DFT results

At the optB86b-vdW level, RhPd4Pt4 (Cm) (remark: doubtful: it includes the strain energy of another functional's geometry) shows an energy of mixing from RhPt8 and RhPd8 in the I4/mmm structure of -21.23 meV/atom.